Simulation summary

rSCAN run on Mg2ZrTiO6 [P21/c] (remark: doubtful: it includes the strain energy of another functional's geometry) finished: energy of mixing from MgTiO3 and MgZrO3 in the Pnma structure = 13.16 meV/atom
r²SCAN run on Mg4Zr3TiO12 [P-1] (remark: doubtful: the cell and its end members may not have kept one structure) finished: energy of mixing from MgTiO3 and MgZrO3 in the Pnma structure = 9.814 meV/atom